First-principles data

With PW91, we obtain for the (100) surface of Zr6CN5 (C2/m) (4.8 Å film) a workfunction of 2.37 eV.
Calculations on D019 GaFe₃(0001) (8.2 Å film) with GGA-PBEsol yield an average nearest-neighbour interatomic distance of 2.469 Å, a separation of the film's two opposite outermost atomic planes of 6.617 Å and a smallest interatomic separation of 2.437 Å.